Simulation summary

## Ta2CSi (R-3m)
r²SCAN results
formation energy per atom: -0.38 eV per atom

## Si2VMo2N5 (R3m)
PBEsol results
a-axis lattice constant: 2.756 Å
c: 39.85 Å
mass per unit volume: 7.016 g/cm^3
mean nearest-neighbor separation: 1.976 Å

## Ti3Zr2Hf2N7 (R3m)
PET-OMAD-S (machine-learned potential) results
volume per atom: 10.6 Å³/atom

## Ta3TiO8 (P2/m)
PBEsol results
mass per unit volume: 8.729 g/cm^3
mean nearest-neighbor separation: 1.995 Å
a-axis lattice constant: 4.838 Å
b-axis lattice constant: 2.919 Å
c: 9.683 Å
lattice parameter β (conventional cell): 90.58 degrees

## Ga2CdPdSr (P4/nmm)
rev-vdW-DF2 results
remark: doubtful: it includes the strain energy of another functional's geometry
formation energy per atom: -0.55 eV per atom

## ordered Hf0.4Zr0.6Se2 (C2/m), +1.5% uniaxial deformation along [010]
PBE results
strain-induced change in total energy: 1.446 meV/atom
uniaxial stress (+ tensile, − compressive): 1.439 GPa

## MnCrO4 (Cmmm)
LAK results
remark: doubtful: it includes the strain energy of another functional's geometry
formation energy per atom: -2.16 eV per atom

## Al3P2As (P3m1)
PBEsol results
single-crystal elastic constant C13: 41.67 GPa
single-crystal elastic constant C33: 154.8 GPa
single-crystal elastic constant C44: 38.06 GPa
ν_VRH: 0.269
Vickers hardness (empirical model): 6.532 GPa
polycrystalline longitudinal elastic wave velocity vl: 6.996 km/s